DFT results

Formula; Symmetry; System; Functional; Result
IrCu3 intermetallic; R-3m; -; r2SCAN; "mean specific surface energy of the Wulff polyhedron 1.873 J m⁻²; flatness of the equilibrium crystal habit 1; elongation ratio of the Wulff shape 1; equilibrium crystal shape (ECS) sphericity Ψ 0.93; ΔE_f (5 nm particle) 0.241 eV per atom"
TeSeO4; Ima2; Mn atom occupying a Se lattice site (MnSe); r2SCAN, against HSE06's band edges; "donor transition level below the conduction band minimum 2.70 eV; acceptor ionization energy 1.79 eV"
Ga7Sb(BF4)8; I-42m; -; HSE06; "calculated smallest direct gap 1.93 eV; calculated band gap with SOC 1.97 eV"
Sb2AsSe; Cm; -; r2SCAN+D4; atomic volume 26.1 Å³/atom
yttrium copper phosphide YCu2P2; P-3m1; (0001) facet; r2SCAN; work function 5.28 eV
Sc2RuRh intermetallic; Fm-3m; -; r2SCAN+rVV10; "G-modulus 70 GPa; modulus of elasticity in tension 183 GPa"
Sc5Co2Ir intermetallic; I4/mcm; (111) facet; r2SCAN; specific surface energy 1.42 J m⁻²
Y2ScRu; Pnma; -; r2SCAN; calculated bandgap energy 0.00 eV
beta′-MoO3; P21/c; neutral Mo vacancy; r2SCAN+U; vacancy-induced Δμ_tot 2 μB
barium magnesium orthosilicate (BaMgSiO4); P63; -; r2SCAN; enthalpy of formation -3.16 eV per atom
CuGeAsTe; Pca21; -; HSE06; "calculated smallest direct gap 0.32 eV; calculated band gap with SOC 0.18 eV"
calcium manganese nitride Ca8Mn3N8; C2/m; -; r2SCAN; "D_calc 3.25 g/cm^3; energy above the lowest-energy combination of other phases 39 meV atom⁻¹; cohesive energy 4.39 eV per atom; density of states at the Fermi level 0.26 per eV per atom"
terbium iron boride TbFe4B; P6/mmm; (10-10) facet; RPBE; RPBE adsorption energy of H -0.797 eV
CaPt2Zn4 intermetallic; I4/mmm; -; r2SCAN; atomic volume 16.1 Å³/atom
Ba3Ni6V2O8(AsO4)4; P1; -; r2SCAN+U+rVV10; atomic volume 12.5 Å³/atom
nickel iron selenide Ni2FeSe4; C2/m; -; r2SCAN; atomic volume 17.9 Å³/atom
beta-DyAl3(01-15) slab; -; -; PBEsol; work function 4.19 eV
stannite copper cadmium germanium selenide(001) slab; I-42m; slab: large; the study of adsorption in HSE06+D4 (starting from r2SCAN's structures); H adsorption energy (HSE06+D4) 1.209 eV
Ag2HgGeS4; Pc; -; r2SCAN; "hydrogenic donor ionization energy E_D 11.9 meV; hydrogenic donor radius 47.3 Å; static dielectric constant for point-charge screening 12.8"
La10Sn3Bi3 intermetallic; P-62m; -; r2SCAN+rVV10; incompressibility 49 GPa
Zn4O(AsO4)2; P21/c; -; r2SCAN+rVV10; incompressibility 100 GPa
lanthanum iron oxide La2FeO5; P21/c; -; HSE06; total magnetic moment per atom 0.00 μ_B/atom
MgCdGe2P4; I-4; Ga atom occupying a Ge lattice site (GaGe); the study of a defect (r2SCAN, against HSE06's band edges); dopant E_form (mid-gap Fermi level) 0.33 eV
Y3Fe2Ru4; P-1; -; r2SCAN; incompressibility 140 GPa